## (11-20)-oriented intermetallic LaYZn2In2 surface (#164), 9.3-Å-thick slab
AM05 results
work function φ: 3.18 eV